Calculated properties

We ran rev-vdW-DF2 on the sublimation Al2(C7H16NO)2(tBu)4(s) → Al2(C7H16NO)2(tBu)4(g) (C7H16NO has SMILES CC(C)(C)NCCC[O-]) (molecular crystal, space group C2/c, 4 formula units per primitive cell, hypothetical packing copied from the Ga analogue, an ordered model of a disordered crystal) (remark: this method missed its lab check on differences between like compounds; this functional's sublimation energies depend on the pseudopotentials) and found that its E_sub (no ZPE or thermal corrections) is 188.2 kJ mol⁻¹, its ΔH_sub(298 K) estimated as ΔE_static − 2RT is 183.3 kJ mol⁻¹, its E_coh (relative to isolated molecules at the in-crystal geometry) is 205.1 kJ mol⁻¹ and its energy change upon gas-phase geometry optimization of a molecule extracted from the crystal is -16.9 kJ mol⁻¹.